Computed values

r²SCAN predicts that a tungsten-for-magnesium substitution (W(Mg)) in ordered Mg0.5Zn0.5O (space group Pmc21) (an ordered alloy) (remark: this charge state isn't settled) has a Bader charge of the W atom in charge state 0 of 1.74 e.